B1 PbSe (started as rocksalt) was studied in MACE-MPA-0 (machine-learned potential) (remark: doubtful: it includes the strain energy of another functional's geometry), where its formation energy equals -0.6 eV atom⁻¹. As measured, it has a formation enthalpy of -102.9 kJ/mol (298 K).